Simulation summary

At the GGA-PBEsol level, rocksalt ZnO (at 12 GPa) shows a polycrystalline shear modulus in the Voigt-Reuss-Hill approximation of 84.25 GPa, an E_Hill of 226.6 GPa, an elastic stiffness c11 of 356.1 GPa, an elastic stiffness c12 of 187.5 GPa and an elastic stiffness c44 of 84.21 GPa. When ZnO (P63mc) at ambient pressure is measured, the Young's modulus is 120 GPa (303 K). When ZnO (wurtzite, P63mc) at ambient pressure is measured, the shear modulus is 45.55 GPa (single crystal, 293 K, Hill average from single-crystal constants, ultrasonic pulse).